Simulation summary

r²SCAN predicts that ordered Hg<sub>0.75</sub>Cd<sub>0.25</sub>O [#121] has a volume of 17.5 Å³/atom.